Simulation summary

When the recoil ejection of SiH3 from the surface of initially bare Si(111), with adatoms and rest atoms (2×2), then modified (added H: 15.6 per nm²) (kick along the outward normal to the group SiH3 as a whole, which has 1 Si-Si bond to the surface and whose Si lies 0.73 Å below the highest atom, 1.54 nm² cell at 0 K) is calculated with RPBE on r2SCAN geometries (remark: the same calculation in r2SCAN missed its lab check on differences between elements' cohesive energies), the frozen-fragment dissociation energy for loss of neutral SiH3 is 2.68 eV. When the recoil ejection of O from the surface of a-HfO2 with F (reconstructed) (kick along the outward normal to the O atom, which has 2 O-Hf bonds to the surface and lies 2.49 Å below the highest atom, 1.19 nm² cell at 0 K) is calculated with HSE06 on r2SCAN geometries (remark: not checked against measurements; a learned potential made the glass), the E_removal (neutral O to infinite separation, unrelaxed) is 9.84 eV. When the recoil ejection of Cl from the surface of initially bare α-Al2O3(0001), then modified (O replaced by 2 Cl: 2.9 per nm²) (kick along the outward normal to the Cl atom, which has 2 Cl-Al bonds to the surface and lies 0.24 Å below the highest atom, 1.37 nm² cell at 0 K) is calculated with r2SCAN+rVV10 on r2SCAN geometries (remark: not checked against measurements), the E_removal (neutral Cl to infinite separation, unrelaxed) is 5.79 eV. We ran r2SCAN+rVV10 on r2SCAN geometries on the recoil ejection of N from the surface of unsupported ML h-BN (kick 25° from the outward normal at a random open azimuth to the N atom, which has 3 N-B bonds to the surface and is outermost, 4.06 nm² cell at 0 K) (remark: not checked against measurements) and found that its E_removal (neutral N to infinite separation, unrelaxed) is 13.24 eV. When the recoil ejection of F from the surface of (100) surface of aluminum, initially bare, with 18.9 fluorine atoms added per square nanometer (kick along the outward normal to the F atom, which has 1 F-Al bond to the surface and lies 0.01 Å below the highest atom, 1.27 nm² cell at 0 K) is calculated with RPBE on r2SCAN geometries (remark: the same calculation in r2SCAN missed its lab check on differences between elements' cohesive energies), the E_removal (neutral F to infinite separation, unrelaxed) is 6.91 eV. When the recoil ejection of MoF from the surface of (100) surface of molybdenum, initially bare, with 2.5 fluorine atoms added per square nanometer (kick along the outward normal to the group MoF as a whole with ligands that it shared with its neighbours, which has 9 Mo-Mo and 1 F-Mo bonds to the surface and whose Mo lies 1.67 Å below the highest atom, 0.79 nm² cell at 0 K) is calculated with r2SCAN+rVV10 on r2SCAN geometries (remark: the same calculation in r2SCAN missed its lab check on differences between elements' cohesive energies), the frozen-fragment dissociation energy for loss of neutral MoF is 7.84 eV. We ran HSE06 on r2SCAN geometries on the recoil ejection of MoCl2 from the surface of monolayer MoS2 containing Cl_S substitutional defects at 2.9 nm⁻² (kick along the outward normal to the group MoCl2 as a whole with ligands that it shared with its neighbours, which has 4 Mo-S and 4 Cl-Mo bonds to the surface and whose Mo lies 1.90 Å below the highest atom, 1.40 nm² cell at 0 K) (remark: not checked against measurements) and found that its frozen-fragment dissociation energy for loss of neutral MoCl2 is 9.54 eV. We ran DFT-r2SCAN on the recoil ejection of Si from the surface of β-Si3N4(10-10) (bare, then 2 N exchanged for 3 O, 3.0/nm²) (kick along the outward normal to the Si atom, which has 1 Si-N and 3 Si-O bonds to the surface and lies 1.04 Å below the highest atom, 1.32 nm² cell at 0 K) (remark: not checked against measurements) and found that its E_removal (neutral Si to infinite separation, unrelaxed) is 18.37 eV. When the recoil ejection of TiH from the surface of initially clean TiN(100) with 11.2 H atoms added per nm² (kick along the outward normal to the group TiH as a whole, which has 4 Ti-N and 1 Ti-H bonds to the surface and whose Ti lies 2.67 Å below the highest atom, 0.71 nm² cell at 0 K) is calculated with r2SCAN+rVV10 on r2SCAN geometries (remark: not checked against measurements), the frozen-fragment dissociation energy for loss of neutral TiH is 8.28 eV. When the recoil ejection of ZnBr from the surface of a-InGaZnO4 with each replaced O exchanged for 2 Br, 0.9 per nm², starting from the bare surface (kick along the outward normal to the group ZnBr as a whole with ligands that it shared with its neighbours, which has 2 Zn-O, 1 Zn-Br and 1 Br-Zn bonds to the surface and whose Zn lies 1.53 Å below the highest atom, 1.16 nm² cell at 0 K) is calculated with HSE06 on r2SCAN geometries (remark: not checked against measurements; a learned potential made the glass), the frozen-fragment dissociation energy for loss of neutral ZnBr is 6.46 eV. When the recoil ejection of Cl from the surface of chlorinated rutile TiO2(110), with 2.6 terminal Cl and 2.6 bridging Cl per nm² (kick along the outward normal to the Cl atom, which has 1 Cl-Ti bond to the surface and is outermost, 1.15 nm² cell at 0 K) is calculated with r2SCAN+rVV10 on r2SCAN geometries (remark: not checked against measurements), the E_removal (neutral Cl to infinite separation, unrelaxed) is 4.29 eV. When the recoil ejection of OH from the surface of (10-10) surface of GaN with one OH bonded to each surface Ga and one H bonded to each surface N (kick along the outward normal to the group OH as a whole, which has 1 O-Ga bond to the surface and whose O lies 0.48 Å below the highest atom, 0.99 nm² cell at 0 K) is calculated with PBEsol on r2SCAN geometries (remark: not checked against measurements), the frozen-fragment dissociation energy for loss of neutral OH is 5.22 eV. We ran r2SCAN+rVV10 on r2SCAN geometries on the recoil ejection of F from the surface of fluorinated rutile GeO2(110), with 5.6 terminal F and 5.6 bridging F per nm² (kick along the outward normal to the F atom, which has 1 F-Ge bond to the surface and is outermost, 1.07 nm² cell at 0 K) (remark: not checked against measurements) and found that its E_removal (neutral F to infinite separation, unrelaxed) is 5.03 eV. When the recoil ejection of Ni from the surface of clean NiO(100) (kick along the outward normal to the Ni atom, which has 5 Ni-O bonds to the surface and lies 0.01 Å below the highest atom, 1.38 nm² cell at 0 K) is calculated with DFT-r2SCAN (remark: not checked against measurements), the E_removal (neutral Ni to infinite separation, unrelaxed) is 8.05 eV. When the recoil ejection of Al from the surface of clean AlN(10-10) (kick 25° from the outward normal at a random open azimuth to the Al atom, which has 3 Al-N bonds to the surface and lies 0.21 Å below the highest atom, 0.93 nm² cell at 0 K) is calculated with RPBE on r2SCAN geometries (remark: not checked against measurements), the E_removal (neutral Al to infinite separation, unrelaxed) is 10.60 eV. When the recoil ejection of Cl from the surface of initially bare Ru(0001), then modified (added Cl: 15.9 per nm²) (kick along the outward normal to the Cl atom, which has 1 Cl-Ru bond to the surface and is outermost, 0.76 nm² cell at 0 K) is calculated with DFT-r2SCAN (remark: this method missed its lab check on differences between elements' cohesive energies), the E_removal (neutral Cl to infinite separation, unrelaxed) is 2.71 eV.